Simulation summary

r²SCAN run on a-InGaZnO (In:Ga:Zn = 5:1:6), In atom (bonded to 5 O at 2.07 to 2.19 Å), defect-free quenched configuration #3 (remark: such values missed their lab check, which had only other elements; a learned potential made the glass) finished: ¹¹⁵In C_Q = 153 MHz, electric field gradient asymmetry parameter = 0.65
r²SCAN run on a-InGaZnO (In:Ga:Zn = 5:1:3), In atom (neighbours O at 2.04, 2.10, 2.17, 2.29 and 2.34 Å; nearest metal Zn at 3.05 Å; 2.49 Å from the defect) at interstitial H (charge +1; as a hydroxyl; nearest metals In at 2.5 Å, In at 2.6 Å, In at 2.7 Å, In at 2.7 Å and In at 3.0 Å) (remark: such values missed their lab check, which had only other elements; a learned potential made the glass) finished: ¹¹⁵In C_Q = 300 MHz, electric field gradient asymmetry parameter = 0.45
LAK on r2SCAN geometries run on amorphous InGaZnO4 of low density (5.53 g/cm³), In atom (bonded to 5 O at 2.04 to 2.30 Å), defect-free, quenched sample 5 (remark: such values missed their lab check, which had only other elements; a learned potential made the glass) finished: ¹¹⁵In C_Q = 176 MHz
LAK on r2SCAN geometries run on indium zinc oxide (amorphous, 1 In per 1 Zn), In atom (bonded to 5 O; to 6 O without the defect; 2.51 Å from the defect) at an O vacancy (charge 0; the missing O was bonded to 3 In and 1 Zn; nearest metals Zn at 1.8 Å, In at 2.0 Å, In at 2.5 Å, In at 2.7 Å and Zn at 2.8 Å) (remark: such values missed their lab check, which had only other elements; a learned potential made the glass; the sign means little, as η is near 1) finished: ¹¹⁵In C_Q = -158 MHz
HSE06 on r2SCAN geometries run on amorphous In-Zn oxide (In:Zn = 1:3), In atom (bonded to 5 O at 2.07 to 2.22 Å), defect-free, quenched sample 1 (remark: such values missed their lab check, which had only other elements; a learned potential made the glass) finished: ¹¹⁵In C_Q = -160 MHz
r²SCAN run on a-InGaZnO (In:Ga:Zn = 4:1:1), In atom (with a share of the trapped electrons; neighbours O at 2.10, 2.17, 2.24 and 2.29 Å; nearest metal In at 2.92 Å; 1.67 Å from the defect) at an O vacancy holding one H (charge -1; as H on metal; the missing O was bonded to 3 In and 1 Ga; nearest metals In at 1.6 Å, In at 1.7 Å, In at 2.5 Å, In at 3.3 Å and In at 3.4 Å) (remark: such values missed their lab check, which had only other elements; a learned potential made the glass; it may ionize in a larger cell; metals trap two of the electrons, and in HSE06 such forms are almost never as stable as charge +1; the sign means little, as η is near 1) finished: ¹¹⁵In C_Q = 249 MHz, electric field gradient asymmetry parameter = 0.95
HSE06 on r2SCAN geometries run on a-InGaZnO (In:Ga:Zn = 4:2:3), In atom (bonded to 5 O at 2.07 to 2.23 Å), defect-free quenched configuration #2 (remark: such values missed their lab check, which had only other elements; a learned potential made the glass; the sign means little, as η is near 1) finished: ¹¹⁵In C_Q = -170 MHz
r2SCAN with semicore states run on indium zinc oxide (amorphous, 5 In per 1 Zn), In atom (bonded to 5 O at 2.03 to 2.29 Å), defect-free quenched configuration #2 (remark: such values missed their lab check, which had only other elements; a learned potential made the glass) finished: ¹¹⁵In C_Q = 304 MHz
LAK on r2SCAN geometries run on amorphous In-Ga-Zn oxide (In:Ga:Zn = 10:1:1), In atom (bonded to 6 O; 3.31 Å from the defect) at an O vacancy holding one H (charge -1; as H on metal; the missing O was bonded to 3 In; nearest metals In at 2.1 Å, In at 2.2 Å, In at 2.4 Å, Ga at 2.9 Å and In at 3.5 Å) (remark: such values missed their lab check, which had only other elements; a learned potential made the glass; it may ionize in a larger cell; metals trap two of the electrons, and in HSE06 such forms are almost never as stable as charge +1; includes a lasting rearrangement of the glass) finished: ¹¹⁵In C_Q = -75 MHz
HSE06 on r2SCAN geometries run on a-InGaZnO (In:Ga:Zn = 2:1:2), In atom (bonded to 6 O at 2.09 to 2.33 Å), defect-free quenched configuration #2 (remark: such values missed their lab check, which had only other elements; a learned potential made the glass) finished: ¹¹⁵In C_Q = -213 MHz
r²SCAN run on a-InGaZnO (In:Ga:Zn = 3:1:2), In atom (bonded to 5 O at 2.06 to 2.22 Å), defect-free quenched configuration #3 (remark: such values missed their lab check, which had only other elements; a learned potential made the glass) finished: ¹¹⁵In C_Q = 199 MHz, electric field gradient asymmetry parameter = 0.59
r²SCAN run on a-InGaZnO (In:Ga:Zn = 2:1:3), In atom (bonded to 5 O; 3.81 Å from the defect) at interstitial H (charge -1; as a hydroxyl; nearest metals Zn at 2.5 Å, Zn at 2.6 Å, In at 2.7 Å, In at 2.9 Å and Zn at 2.9 Å) (remark: such values missed their lab check, which had only other elements; a learned potential made the glass; it may ionize in a larger cell; metals trap two of the electrons, and in HSE06 such forms are almost never as stable as charge +1) finished: ¹¹⁵In C_Q = 183 MHz, electric field gradient asymmetry parameter = 0.62
HSE06 on r2SCAN geometries run on indium gallium oxide (amorphous, 3 In per 1 Ga), In atom (bonded to 6 O; 3.68 Å from the defect) at an O vacancy (charge 0; the missing O was bonded to 2 In and 1 Ga; nearest metals Ga at 1.6 Å, In at 2.0 Å, In at 2.6 Å, In at 2.9 Å and In at 3.7 Å) (remark: such values missed their lab check, which had only other elements; a learned potential made the glass) finished: ¹¹⁵In C_Q = 232 MHz
HSE06 on r2SCAN geometries run on amorphous In2O3, In atom (bonded to 5 O; 3.40 Å from the defect) at an O vacancy (charge 0; the missing O was bonded to 3 In; nearest metals In at 1.8 Å, In at 1.8 Å, In at 2.5 Å, In at 3.4 Å and In at 3.7 Å) (remark: such values missed their lab check, which had only other elements; a learned potential made the glass) finished: ¹¹⁵In C_Q = -276 MHz
LAK on r2SCAN geometries run on a-InGaZnO (In:Ga:Zn = 3:1:1), In atom (bonded to 4 O; to 5 O without the defect; 2.70 Å from the defect) at an O vacancy (charge +2; the missing O was bonded to 3 In and 1 Ga; nearest metals Ga at 2.1 Å, In at 2.5 Å, In at 2.5 Å, In at 2.7 Å and In at 3.3 Å) (remark: such values missed their lab check, which had only other elements; a learned potential made the glass) finished: ¹¹⁵In C_Q = 260 MHz
HSE06 on r2SCAN geometries run on a-InGaZnO (In:Ga:Zn = 3:2:1), In atom (bonded to 4 O at 2.06 to 2.10 Å), defect-free quenched configuration #2 (remark: such values missed their lab check, which had only other elements; a learned potential made the glass) finished: ¹¹⁵In C_Q = 254 MHz